## monoclinic Nb2CO2Se (space group P21), (100) face, thickness t = 5.4 Å
HSE06@PBE results
calculated smallest direct gap: 2.103 eV

## SiGe (space group Fmmm)
PBEsol results
remark: doubtful
density of states within about 0.4 eV of the Fermi level: 0.350 states/eV per atom

## orthorhombic TiNbSi2 (space group Immm)
PBE results
lowest optical phonon at the zone centre (negative if imaginary): 71.77 cm⁻¹

## monoclinic ordered Hf0.5Zr0.5Cl4 (space group P2)
MACE-MPA-0+D3(BJ) (machine-learned potential) results
shear modulus (Hill average): 7.35 GPa
Young's modulus (Hill average): 18.67 GPa
highest zone-centre vibration of the computed cell: 388.2 cm⁻¹
energy of mixing from HfCl4 and ZrCl4 in the P-1 structure: -1.254 meV/atom
Poisson's ratio (Hill average): 0.271